{"compound": "orthorhombic TaPt2Pd", "space_group": "No. 59", "method": "r2SCAN+SOC", "N(E) within ~0.2 eV of EF [states/eV per atom]": 0.409}
{"compound": "tetragonal NaPdTl2F6(100) surface", "space_group": "No. 139", "system": "8.9 Å thin film", "method": "DFT-PBEsol", "γ_surf [J m⁻²]": 0.30}
{"compound": "monoclinic PdPtPTe3", "space_group": "No. 12", "method": "optB88-vdW", "remark": "doubtful: it includes the strain energy of another functional's geometry", "ΔH_mix relative to Pd2PTe3 (P-3m1) and Pt2PTe3 (P-3m1) [meV per atom]": 5.716}
{"compound": "hexagonal Ti4AuC2Sb", "space_group": "No. 187", "system": "neutral Au-on-Sb antisite (AuSb), vs. pure elements, 32 atoms/cell", "method": "hybrid DFT (HSE06)", "remark": "doubtful: it includes the strain energy of another functional's geometry", "ΔEf [eV]": -0.65}
{"compound": "orthorhombic Mg2ZnNiO4", "space_group": "No. 65", "method": "MACE-MPA-0 (machine-learned potential)", "remark": "not the ground state", "bulk modulus B0 [GPa]": 166}
{"compound": "orthorhombic ordered AgCl0.5Br0.5(010) surface", "space_group": "No. 42", "system": "11.8 Å thin film", "method": "DFT-PBEsol", "E_vac − E_VBM [eV]": 6.03}
{"compound": "AgCd2AlS4", "space_group": "I-42m", "system": "(100) surface, 14.3 Å film", "method": "hybrid DFT (HSE06)", "conduction band minimum below the vacuum level [eV]": 4.82}
{"compound": "tetragonal ThNiSi", "space_group": "No. 109", "method": "SevenNet-0 (machine-learned potential)", "atomic volume [Å3/atom]": 19.5}
{"compound": "monoclinic ordered Cs0.5K0.5ScTe2", "space_group": "No. 12", "method": "DFT (r2SCAN)", "direction-averaged hole mass mh (harmonic mean) [m0]": 0.374, "ΔH_mix relative to CsScTe2 (P63/mmc) and KScTe2 (P63/mmc) [meV per atom]": 12.07}
{"compound": "L12 Ni3In", "method": "r2SCAN-L", "N(E) within ~0.4 eV of EF [states/eV per atom]": 0.897, "spin polarization P close to the Fermi level [%]": -37.71, "maximum site-projected spin moment [μB]": 0.287}
{"compound": "monoclinic ordered SnSe1.5Te0.5", "space_group": "No. 9", "method": "rev-vdW-DF2", "N(E) within ~0.4 eV of EF [states/eV per atom]": 0.438}
{"compound": "orthorhombic LaZn4", "space_group": "No. 63", "method": "SOGGA", "theoretical energy band gap [eV]": 0.00}
{"compound": "orthorhombic La3FeC3(010) surface", "space_group": "No. 63", "system": "10.6 Å thin film", "method": "hybrid DFT (HSE06)", "remark": "doubtful: it includes the strain energy of another functional's geometry", "γ_surf [J m⁻²]": 0.77}
{"compound": "tetragonal Nb3Al5", "space_group": "No. 123", "system": "Ga substitutional on Al (GaAl) (next to 6 Al and 6 Nb), sublattice concentration 1/20", "method": "DFT (r2SCAN)", "N(E) within ~0.4 eV of EF [states/eV per atom]": 0.402}
{"compound": "orthorhombic BaScCuTe3", "space_group": "No. 63", "system": "Pb substitutional on Ba (PbBa), sublattice concentration 1/6", "method": "hybrid DFT (HSE06)", "theoretical maximum gap around the Fermi energy [eV]": 0.983, "theoretical ε(lowest unoccupied) − ε(highest occupied) [eV]": 0.983}
{"compound": "tetragonal Pd15AgSn4", "space_group": "No. 123", "system": "neutral vacancy on the Pd sublattice (VPd) (site 4 of 6), vs. pure elements, 40 atoms/cell", "method": "PET-OMat-S (machine-learned potential)", "ΔEf [eV]": 1.24}
{"compound": "NbSiSe", "space_group": "P4/nmm", "system": "Ga substituting for Si, 1 in 8", "method": "rev-vdW-DF2", "N(E) within ~0.4 eV of EF [states/eV per atom]": 0.426}
{"compound": "triclinic CuTa2O6(001) surface", "space_group": "No. 2", "system": "11.9 Å thin film", "method": "DFT (r2SCAN)", "remark": "not the ground state", "E_vac − E_VBM [eV]": 5.42}
{"compound": "tetragonal ScPd2In7(100) surface", "space_group": "No. 139", "system": "4.5 Å thin film", "method": "BEEF-vdW", "E_vac − EF [eV]": 4.36}
{"compound": "tetragonal CaMnRhP2(100) surface", "space_group": "No. 119", "system": "5.9 Å thin film", "method": "hybrid DFT (HSE06)", "N(E) within ~0.2 eV of EF [states/eV per atom]": 0.239, "spin polarization P close to the Fermi level [%]": 45.80, "maximum site-projected spin moment [μB]": 3.779}
{"compound": "tetragonal Sc5ZrRh4", "space_group": "No. 123", "method": "r2SCAN+SOC", "N(E) within ~0.2 eV of EF [states/eV per atom]": 0.623}
{"compound": "SnGe5Se3S3", "space_group": "Cm", "method": "DFT-PBEsol", "atomic volume [Å3/atom]": 21.1}
{"compound": "β-Ge3N4", "system": "Zn substitutional on Ge (ZnGe), sublattice concentration 1/18", "method": "DFT-PBEsol", "remark": "doubtful: the moment doesn't fit the electron count, so bands are partly filled on this k-mesh", "net spin magnetization integrated over the cell [μB]": 1.666, "maximum site-projected spin moment [μB]": 0.432}
{"compound": "InGaAl2B2As6", "space_group": "Pm", "method": "PET-OMat-S (machine-learned potential)", "polycrystalline shear modulus in the Voigt-Reuss-Hill approximation [GPa]": 44.28, "E_VRH [GPa]": 110.2, "frequency of the highest optical mode at Γ in the computed cell [cm⁻¹]": 578.5, "ΔH_mix relative to InAlBAs3 (Pm) and GaAlBAs3 (Pm) [meV per atom]": 3.496, "VRH Poisson's ratio": 0.244, "Vickers hardness predicted by an empirical model [GPa]": 6.687}